We ran r2SCAN ΔSCF on r2SCAN+rVV10 geometries on a C atom (in C2F4; bonded to 2 F and C, and to O of the surface) of reacted C2F4 (turned into C2HF4O (with OH from the slab, on Si)) on SiO<sub>2</sub>(101) (α-cristobalite, single SiOH: 4.9 nm⁻²) (adsorbed at a surface density of 0.61 × 10¹⁴ per cm²) (remark: its lab check passed, but had no case like this; other products may be lower) and found that its C 1s core ionization energy (relative to the vacuum level of the surface with no adsorbate, calibrated using one experimental peak) is 296.99 eV.